Simulation summary

HSE06-D3(BJ)//r²SCAN+rVV10 run on Si0.5Ge0.5(100)-(2×1), with one H on each dimer atom, etch step H2O2(g) → H2O (near the surface, with no covalent bond to it) + O (on its neighbour Si and the site's own Ge), with the surface's Si-Ge (the named bond) parted (the first reaction of H2O2 near the Ge-Si dimer bond of (*Ge)2(*SiH)GeH), 1.22 nm² cell (remark: not checked against measurements; one random arrangement of the alloy) finished: binding energy of the reactant on the surface before reaction (negative if bound) = -0.22 eV, energy of the product relative to the separated reactants = -4.62 eV
r²SCAN+rVV10//rev-vdW-DF2 run on the reaction CH3NH2* → CH3NH* + H* on Rh(111) (remark: not checked against measurements; the slab's lower magnetic state isn't used) finished: reaction energy at infinite separation of the adsorbed species = 0.03 eV
ωB97M-V/SMD//B3LYP-D4 with no outer waters run on hydrated C5H8NO2⁻ ion in solution, singlet; ligand, in any protonation state: L-prolinate finished: most negative donor-atom IAO charge = -0.79 e, highest IAO charge on any H atom = 0.290 e
optB88-vdW//rev-vdW-DF2 run on reaction AlH(EtCp)* → Al(EtCp)* + H* on Al/Ir-terminated IrAl(110) (remark: the same calculation in rev-vdW-DF2 missed its lab check; DFT didn't follow the whole path) finished: forward activation barrier from the adsorbed reactant = 0.67 eV
HSE06 run on 4H-SiC (P6_3mc), Ni at an interstitial site, lowest-energy configuration for each charge state (remark: not checked against measurements) finished: charge-state +2 relaxation volume, Fermi level pinned to the valence band edge = 7.4 Å3, relaxation volume at charge +2, Fermi level at the bottom of the conduction band = 8.2 Å3, change in formation energy per unit tensile biaxial strain in the (001) plane for charge state +2 with the Fermi level at the valence band maximum = -298 meV/%, rate of change of formation energy with axial tensile strain, stress applied along [100] only, charge +2, electron chemical potential at the valence band maximum = -118 meV/%
DD-PBE0 on HSE06 geometries run on HfO2 (Pca2_1), Al substituting for Hf, charge 0, spin 1/2, about C1 symmetry, nucleus: O with 1 Al at 1.98 Å and 2 Hf at 2.04 to 2.15 Å, 2.45 Å from the atom with the most spin (remark: a lower, rearranged state exists; the electron may be partly the host's own) finished: ¹⁷O isotropic hyperfine coupling constant = -19.2 MHz, electron–nuclear dipolar coupling constant T for ¹⁷O (A∥ = A_iso + 2T) = -19.4 MHz, ¹⁷O quadrupolar coupling constant CQ = -1.47 MHz, Voronoi spin population of the atom = 0.114 electrons
r²SCAN+rVV10+SOC run on Bi adatom on free-standing monolayer h-BN (remark: the conduction band edge is a weakly bound state; its spin or shape changed in this method; such values missed their lab check) finished: trap depth Ec − Et (+1/0) = 5.04 eV
r²SCAN on r²SCAN+rVV10 geometries run on pristine p(2×2)-reconstructed Si(100) with buckled dimers, O atom (in Cl2MoO; bonded to Mo, and to Si of the surface) of reacted MoOCl4 (split into Cl2MoO (on Si) and 2 × Cl (on Si)), surface coverage 0.85 nm⁻² (remark: other products may be lower; less sure, as electrons probably drifted into a level that the hole pulls down) finished: atoms-in-molecules (AIM) charge on O with the core vacancy present and its charge counted = -0.81 e, gain in QTAIM electron population of the adsorbate due to the core hole (exaggerates the charge transfer) = 0.44
CCSD(T)//ωB97X-D3(BJ) run on gas-phase ion-pair formation e⁻ + AsMe3 → AsMe2⁺ + CH3⁻ + e⁻ (remark: not checked against measurements) finished: thermochemical reaction threshold ΔE(0 K) = 10.55 eV
one-shot HSE06 on r²SCAN+rVV10 orbitals and geometries run on free-standing Hf0.5Zr0.5O2 slab (parent phase: tetragonal P42/nmc, orientation: (112), cation layers: 12), hkl relative to a 3.6 Å × 3.6 Å × 5.2 Å cell, alternating Hf and Zr cation planes, unpassivated (remark: not checked against measurements; it may have no barrier to the lower form; only metastable) finished: specific surface energy (mean of both faces) = 1.52 J/m², total energy relative to the bulk m-phase (P21/c) = 416.8 meV per cation
HSE06 on r²SCAN+rVV10 geometries run on a vacancy of Al at the 180° domain wall on (11-20) in wurtzite AlN, the armchair inversion boundary, charge -3, one defect per 107 Å² of wall, wall moving held flat (remark: not checked against measurements) finished: ΔE‡ for motion of the undefected domain wall, same area of wall = 2.017 eV
r²SCAN with HSE06 band edges run on bixbyite In2O3 (Ia-3), Re on In's site, on the 24d site with 6 O neighbours at a mean 2.19 Å, in the growth that favours it most, with chemical potentials relative to the elements of 0 eV for Re and -0.93 eV for In (remark: a lower state may be missing; not checked against measurements) finished: defect formation energy at the valence band maximum (q = +3) = -6.10 eV, defect formation energy at the valence band maximum (q = +2) = -4.59 eV, formation energy ΔEf with the Fermi level at the center of the bandgap = -2.19 eV